Simulation summary

- lone magnesium atom on a free-standing one-layer 1H-MoSe₂ membrane with one vacant Se column (two Se atoms missing): RPBE on r2SCAN+rVV10 geometries (remark: not checked against measurements) ΔE‡ for passage through the sheet, relative to the landing site 2.36 eV
- one lead atom on free-standing monolayer 1H-MoS₂ with one molybdenum vacancy: r2SCAN+rVV10 (remark: not checked against measurements; assumes that the spin changes freely; leaving the opening costs more) ΔE‡ for passage through the sheet, relative to the landing site 1.29 eV
- one silver atom on a free-standing graphene sheet with a 21.8° tilt boundary of 5- and 7-membered carbon rings: r2SCAN+rVV10 (remark: not checked against measurements) ΔE‡ for passage through the sheet, relative to the landing site 7.70 eV
- one Pt atom on free-standing monolayer 1T-PtS2 with two S vacancies, one in each face and as close as they can be: HSE06+rVV10 on r2SCAN+rVV10 geometries (remark: not checked against measurements; the empty opening is metastable) ΔE‡ for passage through the sheet, relative to the landing site 2.58 eV
- free-standing monolayer 1H-MoS₂ with one Nb_Mo substitutional defect and one adsorbed K atom: RPBE on r2SCAN+rVV10 geometries (remark: not checked against measurements) ΔE‡ for passage through the sheet, relative to the landing site 12.17 eV
- one Sb atom on free-standing monolayer 1T-PtSe2 with one Se vacancy in the upper face: RPBE on r2SCAN+rVV10 geometries (remark: not checked against measurements; may not be converged) top-to-bottom penetration barrier (Eb) from the as-landed adsorbed state 2.80 eV, energy barrier for penetration through the sheet from below, measured from the landing site 1.09 eV
- one Y atom on free-standing pristine monolayer 1H-MoS2: RPBE on r2SCAN+rVV10 geometries (remark: not checked against measurements) ΔE‡ for passage through the sheet, relative to the landing site 4.74 eV
- Ti single atom + 21.8° 5/7 tilt GB (B-B bonds) in free-standing h-BN monolayer: HSE06+rVV10 on r2SCAN+rVV10 geometries (remark: not checked against measurements; assumes that the spin changes freely) top-to-bottom penetration barrier (Eb) from the as-landed adsorbed state 2.45 eV, energy barrier for penetration through the sheet from below, measured from the landing site 2.56 eV
- lone platinum atom on a free-standing one-layer 1H-MoSe₂ membrane with one missing Se atom in the top face: r2SCAN+rVV10 (remark: not checked against measurements) top-to-bottom penetration barrier (Eb) from the as-landed adsorbed state 4.38 eV, energy barrier for penetration through the sheet from below, measured from the landing site 1.35 eV
- one Cu atom on free-standing pristine monolayer 1H-MoS2, at 2% biaxial tension: r2SCAN+rVV10 (remark: not checked against measurements) ΔE‡ for passage through the sheet, relative to the landing site 3.22 eV
- single Y atom on freestanding pristine monolayer GaS: HSE06+rVV10 on r2SCAN+rVV10 geometries (remark: not checked against measurements; a trap on the path costs more to leave; assumes that the spin changes freely) ΔE‡ for passage through the sheet, relative to the landing site 0.60 eV
- one Re atom on a free-standing octahedral (1T) PtSe₂ monolayer missing one Se atom from its upper face: RPBE on r2SCAN+rVV10 geometries (remark: not checked against measurements; from below, a trap on the path costs more to leave) top-to-bottom penetration barrier (Eb) from the as-landed adsorbed state 1.42 eV, energy barrier for penetration through the sheet from below, measured from the landing site 1.02 eV
- one Ir atom on free-standing graphene with a Stone-Wales defect: r2SCAN+rVV10 (remark: not checked against measurements; the atom heals the defect; the highest hop lies on one face, not in the crossing) ΔE‡ for passage through the sheet, relative to the landing site 2.17 eV
- one Pb atom on free-standing graphene with a divacancy: RPBE on r2SCAN+rVV10 geometries (remark: not checked against measurements; a trap on the path costs more to leave; the highest hop lies on one face, not in the crossing; leaving the opening costs more) ΔE‡ for passage through the sheet, relative to the landing site 0.50 eV
- one Sn atom on free-standing monolayer 1H-WSe2 with one Se vacancy in the upper face: rev-vdW-DF2 on r2SCAN+rVV10 geometries (remark: not checked against measurements; assumes that the spin changes freely) top-to-bottom penetration barrier (Eb) from the as-landed adsorbed state 6.24 eV, energy barrier for penetration through the sheet from below, measured from the landing site 4.14 eV
- one Sn atom on free-standing monolayer h-BN with a four-atom hole (one N and its three neighbours) whose 6 rim atoms each carry one H: r2SCAN+rVV10 (remark: not checked against measurements; assumes that the spin changes freely) ΔE‡ for passage through the sheet, relative to the landing site 1.86 eV